DFT results

We ran r2SCAN+rVV10 on initially bare diamond(100), with symmetric dimers (2×1), after adsorbing 11.9 HF per nm² (1.01 nm² slab cell) (remark: r2SCAN+rVV10's magnetism here may be an artefact) and found that its average Bader charge on added H atoms coordinated to 1 C is 0.09 e and its d(H-C), mean for added H bonded to 1 C is 1.088 Å. We ran r2SCAN+rVV10 on tetragonal SrTiO₃(001) with a SrO top layer, initially bare, after 0.8 HF per nm² are adsorbed (1.21 nm² slab cell) and found that its average Bader charge on added F atoms coordinated to 2 Sr is -0.86 e and its d(F-Sr), mean for added F bonded to 2 Sr is 2.471 Å. We ran r2SCAN+rVV10 on Co(0001) slab, initially bare, with H surface coverage of 4.8 atoms per square nanometre (0.63 nm² slab cell) and found that its mean Bader charge (added H bonded to 3 Co, in an hcp hollow) is -0.36 e and its mean H-Co bond length (added H bonded to 3 Co, in an hcp hollow) is 1.745 Å. We ran r2SCAN+rVV10 on GaN(0001) (0.75 ML OH and 0.25 ML H₂O filling the Ga top sites) + 1.0 HF adsorbed per nm² (1.05 nm² slab cell) (remark: a rebuilt layer, which a real surface needn't reach; the polar slab has an unscreened field; the starting surface has a lower form) and found that its average Bader charge on added H atoms coordinated to 1 N is 0.38 e and its d(H-N), mean for added H bonded to 1 N is 1.021 Å.